With HISS, we obtain for Na2GeBrCl3 (Amm2) (remark: doubtful: the cell and its end members may not have kept one structure) an E_mix (ref. Na2GeBr4 and Na2GeCl4, both Cmmm) of -5.022 meV/atom. With GGA-PBEsol, we obtain for Na2GeBr2Cl2 (Cmmm, no. 65) (remark: doubtful: the cell and its end members may not have kept one structure) an E_mix (ref. Na2GeBr4 and Na2GeCl4, both Cmmm) of -10.18 meV/atom.